Simulation summary

Task: estimate the DFT-PBEsol result for HfFe2Al (Immm).
Answer: B<sub>0</sub> 188 GPa

Task: estimate the SevenNet-l3i5 (machine-learned potential) result for GaTi<sub>4</sub>N<sub>2</sub> (No. 63).
Answer: B<sub>0</sub> 165 GPa

Task: estimate the PET-OMat-S (machine-learned potential) result for CdPbSe<sub>2</sub> (No. 186).
Answer: B<sub>0</sub> 30 GPa

Q: What does MACE-MPA-0 (machine-learned potential) give for orthorhombic PtFeCr2Zr8 (#21)?
A: The B<sub>0</sub> is 104 GPa.

Q: What does EAM (force field) give for Ni<sub>3</sub>Pt<sub>3</sub>Co (No. 44)?
A: The B<sub>0</sub> is 204 GPa.

Task: estimate the rVV10 result for SnGeTe<sub>3</sub> (No. 162).
Answer: B<sub>0</sub> 30 GPa

Task: estimate the MACE-MPA-0 (machine-learned potential) result for Ga<sub>2</sub>Au<sub>6</sub>Ag<sub>2</sub>Sb (No. 8).
Answer: B<sub>0</sub> 81 GPa

Q: What does SevenNet-0+D3(BJ) (machine-learned potential) give for Zr<sub>4</sub>Se<sub>3</sub>S (No. 5)?
A: The B<sub>0</sub> is 124 GPa.

Task: estimate the SevenNet-l3i5 (machine-learned potential) result for Cr<sub>4</sub>W<sub>3</sub>V (No. 123).
Answer: B<sub>0</sub> 293 GPa

Task: estimate the rVV10 result for ZrS2I2 (C2/m).
Answer: B<sub>0</sub> 19 GPa

Task: estimate the DFT-PBEsol result for GaPdBa (No. 198).
Answer: B<sub>0</sub> 50 GPa

Task: estimate the PET-OMAD-S (machine-learned potential) result for Ga<sub>3</sub>Nb<sub>4</sub>Ta (No. 140).
Answer: B<sub>0</sub> 163 GPa

Q: What does SG4 give for BiYSb<sub>4</sub>O<sub>8</sub>BrCl (No. 107)?
A: The B<sub>0</sub> is 80 GPa.

Task: estimate the DFT-r2SCAN result for Ti<sub>4</sub>Zr<sub>2</sub>NbHfAs<sub>4</sub> (No. 38).
Answer: B<sub>0</sub> 152 GPa

Q: What does PET-MAD-S 1.6+D3(BJ) (machine-learned potential) give for ZrTeS<sub>4</sub> (No. 12)?
A: The B<sub>0</sub> is 32 GPa.

Task: estimate the DFT-PBEsol result for In<sub>2</sub>ScN<sub>3</sub> (No. 156).
Answer: B<sub>0</sub> 140 GPa